Simulation summary

1. diffusion of the interstitial O along the coincidence interface of Al3Sc(111) with N-terminated WC-type TaN(0001), matched at 1:4 surface cells, rotated by 0°, TaN strained by -1.6% and -1.6%: RPBE (remark: the same calculation in r2SCAN missed its lab check; an idealized interface) activation energy for migration along [10-1] 1.13 eV, activation energy for migration along [-12-1] 1.13 eV, lowest-direction migration energy relative to bulk 0.61 eV, migration barrier in the easiest direction minus the bulk's, plus the segregation energy -0.37 eV
2. 4H-SiC, phosphorus–vacancy complex (PSi–VC), on the hexagonal site of Si and the quasi-cubic site of C, net spin 1 μB at charge 0 and 0 μB at charge -1: HSE06 (−1/0) level relative to the valence band maximum 2.39 eV, (−1/0) level's depth below the conduction band minimum 0.75 eV
3. amorphous InGaZnO_x (In/Ga/Zn molar ratio 3/1/1), In atom (bonded to 5 O; 2.71 Å from the defect) at interstitial H (charge +1; as a hydroxyl; nearest metals In at 2.3 Å, In at 2.6 Å, In at 2.7 Å, In at 2.9 Å and In at 3.3 Å): LAK on r2SCAN geometries (remark: such values missed their lab check, which had only other elements; a learned potential made the glass; includes a lasting rearrangement of the glass) ¹¹⁵In NMR quadrupolar coupling parameter C_Q -226 MHz
4. indium zinc oxide (amorphous, 2 In per 1 Zn), In atom (bonded to 5 O; 3.87 Å from the defect) at an O vacancy (charge +2; the missing O was bonded to 4 In; nearest metals In at 2.1 Å, In at 2.3 Å, In at 2.5 Å, In at 2.6 Å and In at 3.3 Å): r2SCAN (remark: such values missed their lab check, which had only other elements; a learned potential made the glass) ¹¹⁵In NMR quadrupolar coupling parameter C_Q -189 MHz, electric field gradient asymmetry parameter 0.41
5. WN [Pm-3m], rhodium interstitial (Rh_i): r2SCAN (remark: not checked against measurements) Rh defect formation energy (reference: elemental bulk Rh) 2.38 eV
6. the reaction Hf(MeCp)(NH3)* → Hf(MeCp)(NH2)* + H* on Hf/N-terminated HfN(100): RPBE//rev-vdW-DF2 (remark: the barrier may be too low, as DFT didn't follow the whole path) transition-state energy relative to the adsorbed reactant 0.45 eV
7. surface-hydroxylated α-Al2O3(0001) with bridge-bonded OH at an areal density of 15.3 nm⁻², band of the C-C stretch of CH bonded to two C (mixed with the bend of CH bonded to two C; the highest in wavenumber of 3 such; 2 modes per cell) at the reacting site after the step O-H* + SiPh(OMe)3 → O-SiPh(OMe)2* + MeOH, 1.4 nm² cell: rev-vdW-DF2 (remark: the product may have lower forms) mean internuclear distance r of the bonds taking part in the stretch 1.400 Å
8. amorphous Ga-Zn oxide (Ga:Zn = 2:1), O atom (bonded to 3 Ga; to 2 Ga and 1 Zn without the defect; 2.11 Å from the defect) at an O vacancy (charge +2; the missing O was bonded to 3 Ga; nearest metals Ga at 1.9 Å, Ga at 1.9 Å, Ga at 2.1 Å, Ga at 3.2 Å and Zn at 3.5 Å): r2SCAN (remark: such values missed their lab check; a learned potential made the glass; includes a lasting rearrangement of the glass) ¹⁷O quadrupole coupling constant (C_Q) 4.54 MHz, electric field gradient asymmetry parameter 0.78
9. reaction Rh(CH2CHCHCH2)(Cp)* → Rh(CH2CHCCH2)(Cp)* + H* on Rh(111) precovered with 10.2 O per nm², 1.57 nm² cell: optB88-vdW//rev-vdW-DF2 (remark: the same calculation in rev-vdW-DF2 missed its lab check on clean surfaces' barriers; any barrier to entering the layer is left out) TS energy vs. gas-phase reactant -0.47 eV
10. alpha-quartz SiO2, sulfur–vacancy complex (SO–VSi), charge 0, C1 symmetry, atom: the defect's S, with 2 O and 1 Si as neighbours: r2SCAN (remark: the defect's name may not fit its relaxed structure) largest eigenvalue of the on-site force-constant matrix (all other atoms held fixed) 33.0 eV/Å², self-force constant along the middle principal axis with the rest of the lattice frozen 31.1 eV/Å², on-site force constant along the softest direction (all other atoms fixed) 16.0 eV/Å²
11. bare wurtzite ZnO(10-10), ordered monolayer of the phosphonic acid C6H2F5O3P (R-PO(OH)2 → RPO3H* + H*, R = pentafluorophenyl, H* on a surface anion), 2.39 molecules per nm², 2 per cell: BEEF-vdW on rev-vdW-DF2 geometries (remark: not checked against measurements; protons moved, so the layer isn't quite the equation's product) reaction energy per molecule relative to the uncoated surface and gas-phase molecules (negative = favorable) -3.30 eV
12. TaN [P-6m2], freestanding 1.3-nm-thick (0001)-oriented thin film, 9 atomic layers, both faces Ta-terminated, with 6.7 F atoms/nm² adsorbed in an ordered layer on the top face, 300 K, current along [11-20]: r2SCAN (remark: not checked against measurements; a slightly lower magnetic state may exist; for the clean film: magnetic here, unlike the bulk, perhaps spuriously; for the clean film: functionals differ widely on its moments; for the clean film: not relaxed again in its lowest spin state; for the clean film: another spin state competes) ballistic conductance ratio G/G_clean (same crystallographic direction) 0.805
13. zinc-blende Si0.5Ge0.5 [F-43m], osmium on the silicon site (OsSi), an ordered alloy, charge 0, atom: Si with 4 Ge at 2.40 to 2.42 Å, 3.9 Å from the defect: r2SCAN ΔSCF (remark: such values missed their lab check; metastable, as the same atoms form a lower defect; one k-point can split like atoms by about 0.3 eV; the frozen core may make Si's shifts 10 to 20% too large) Si 2p BE shift vs. pristine crystal -0.10 eV, initial-state contribution to the Si 2p core-level shift relative to the perfect crystal -0.06 eV, final-state contribution to the Si 2p core-level shift relative to the perfect crystal -0.04 eV
14. indium gallium oxide (amorphous, 1 In per 1 Ga), O atom (bonded to 3 Ga; 2.91 Å from the defect) at interstitial H (charge -1; as a hydroxyl; nearest metals Ga at 2.3 Å, Ga at 2.6 Å, In at 2.6 Å, Ga at 2.7 Å and In at 2.7 Å): LAK on r2SCAN geometries (remark: such values missed their lab check; a learned potential made the glass; metals trap two of the electrons, and in HSE06 such forms are almost never as stable as charge +1; includes a lasting rearrangement of the glass) ¹⁷O quadrupole coupling constant (C_Q) 5.19 MHz
15. the reaction CH2C* → CHC* + H* on Sc/Si-terminated ScSi(010) (axes c < a < b): harmonic transition-state theory on r2SCAN+rVV10//rev-vdW-DF2 (remark: the same calculation in rev-vdW-DF2 missed its lab check on barriers) log10 of the forward rate constant in s⁻¹ at 200 °C 3.8, log10 of the forward rate constant in s⁻¹ at 300 °C 5.4, log10 of the forward rate constant in s⁻¹ at 400 °C 6.5, log10 kb (s⁻¹ per site, unit coverages) at 300 °C 5.7
16. AlN(10-10) surface terminated by one OH per top-layer Al and one H per top-layer N, reaction O-H* + WF6 → O-WF5* + HF (first ligand exchange), 0.93 nm² cell: ωB97M-V//r2SCAN+rVV10 (remark: r2SCAN+rVV10 missed its lab check on barriers; other bonds change too) ΔE‡ (from the adsorbed state) 0.39 eV, Ea,overall incl. desorption (largest energy increase from any state to a later one) 0.67 eV
17. monoclinic HfO2 [P2_1/c], magnesium–tantalum complex (MgHf–TaHf), charge 0, spin 1/2, about C1 symmetry, nucleus: O with 3 Hf at 2.03 to 2.15 Å, 2.81 Å from the atom with the most spin: PBEsol on HSE06 geometries (remark: this charge is never the stable one) isotropic hyperfine interaction with the oxygen-17 nucleus -4.34 MHz, ¹⁷O dipolar hyperfine coupling T (A∥ = a_iso + 2T) -10.3 MHz, ¹⁷O quadrupole coupling constant -1.19 MHz, integrated spin magnetization in the atom's Voronoi volume 0.065 electrons
18. amorphous InGaZnO_x (In/Ga/Zn molar ratio 2/3/1), O atom (bonded to 2 Ga and 1 Zn at 1.82 to 2.02 Å), defect-free, quenched sample 7: r2SCAN (remark: such values missed their lab check; a learned potential made the glass) ¹⁷O quadrupole coupling constant (C_Q) 5.98 MHz, electric field gradient asymmetry parameter 0.12
19. nitrided SiO2 on the 4H-SiC{0001} faces, Si atom (bonded to 2 O at 1.62 to 1.63 Å and 2 N at 1.67 to 1.92 Å; 2.5 Å from the defect's centre; 1.7 Å into the amorphous SiO2 from the interface at the Si face (0001) of 4H-SiC) at an O vacancy (charge +2; 3.9 Å into the amorphous SiO2 from the interface at the Si face (0001) of 4H-SiC) in a stack: PBEsol ΔSCF on HSE06 geometries (remark: atoms' shifts narrowly missed their lab check; one small model of the interface; the frozen core made Si's shifts 12% too large in test molecules) core-hole screening contribution to the Si 2p shift with respect to the same atom in the absence of the defect -0.32 eV
20. short-circuited MIM structure (insulator: wurtzite Al0.86Sc0.14N(0001), electrodes: MoSi2(110)), 8 cation planes thick, ordered alloy with zigzag chains of the rarer cation, tetragonal MoSi2 strained to fit the film, abrupt single-domain model: r2SCAN+rVV10 (remark: the same calculation in HSE06 missed its lab check; the electrode is strained by up to 7.5%; an electrode reconstructed) n-type Schottky barrier with polarisation pointing away from the interface 1.80 eV, electron barrier height for polarization directed toward the interface 2.06 eV, hole Schottky barrier height with polarization pointing away from the interface 2.19 eV, hole barrier height for polarization directed toward the interface 1.93 eV
21. pristine (110) facet of W, ordered monolayer of the carboxylic acid C7H6O2 (R-COOH → RCOO* + ½ H2, R = phenyl), 4.04 molecules per nm², 2 per cell: rev-vdW-DF2 (remark: a carboxylate has bent over, and binds through its carbon too; a ring has leant over, and binds through its carbons) mean molecule–substrate bond count 5.5 per molecule, average C(molecule)–W(surface) bond distance 2.45 Å
22. bare NiAl(110), ordered monolayer of the carboxylic acid C12H24O3 (R-COOH → RCOO* + ½ H2, R = 11-hydroxyundecyl), 3.46 molecules per nm², 2 per cell: r2SCAN+rVV10 on rev-vdW-DF2 geometries (remark: this kind of calculation missed its lab check; such changes were mostly too negative) coating-induced work function change -1.91 eV
23. H-covered Ge(111) with one adatom bound to each topmost Ge, etch step (*Ge)Ge(OH)3 + HCl(g) → *GeH + GeCl(OH)3(g) (HCl breaking the last Ge-Ge back bond), 1.25 nm² cell: HSE06-D3(BJ)//r2SCAN+rVV10 (remark: r2SCAN+rVV10 missed its lab check on barriers) barrier height ΔE‡ above the adsorbed pre-reaction complex 1.64 eV, TS energy relative to isolated reactants 1.20 eV, backward activation energy Ea,b (adsorbed products as reference) 1.39 eV
24. AbbA/AcB-stacked HfSSe over GaSe (S, Hf and Se planes from the bottom up), sites lettered from the bottom, anions in capitals, strained to a common lattice: optB86b-vdW (remark: not checked against measurements) electrostatic potential jump from the vacuum below to the vacuum above -131.1 mV